Calculated properties

formula, space group, system, method, remark, result
B2 CoFe, Pm-3m, at 15 GPa, PBE, doubtful, spin polarisation of the electronic states near the Fermi level -59.13 %
Cu₂SiO₄, I4₁/amd, "ε_[001] = +0.75%, uniaxial", PBEsol, -, spin polarisation of the electronic states near the Fermi level -5.18 %; largest single-site spin moment (m_max) 0.581 μB; strain energy -0.172 meV per atom
MnAlSn, P4/nmm, -, PBEsol, doubtful, spin polarisation of the electronic states near the Fermi level -28.54 %
Ba₂CeMoSe₆, P4/mmm, -, PBEsol, doubtful, spin polarisation of the electronic states near the Fermi level 50.92 %; largest single-site spin moment (m_max) 1.095 μB
WMo₂ReSe₈, P6̄m2, "+2% biaxial strain in (0001), no Poisson relaxation", PBE+D3(BJ), -, spin polarisation of the electronic states near the Fermi level 19.53 %; largest single-site spin moment (m_max) 0.429 μB; strain energy 6.900 meV per atom; mean in-plane normal stress in the tension-positive convention 3.107 GPa
CrTaNb₂N₄, R3̄m, in the TiTaNb₂N₄ lattice, PBEsol, -, spin polarisation of the electronic states near the Fermi level 7.54 %
Fe₃Co₃Ni₂, Pmmm, -, PBEsol, doubtful, spin polarisation of the electronic states near the Fermi level -58.43 %
NaFeMnO4, Imma, -, PBE, -, spin polarisation of the electronic states near the Fermi level -9.37 %; largest single-site spin moment (m_max) 3.829 μB
Ca₂VNbO₆, P4/mmm, -, PBE, doubtful, spin polarisation of the electronic states near the Fermi level 44.34 %